When MnBe (space group Pm-3m, cubic) (compare: mixture) is calculated with DFT-LDA, the volume in LDA is 9.20 Å³ per atom, the formation energy in LDA is 0.046 eV per atom and the largest moment on an atom in LDA is 2.07 μB.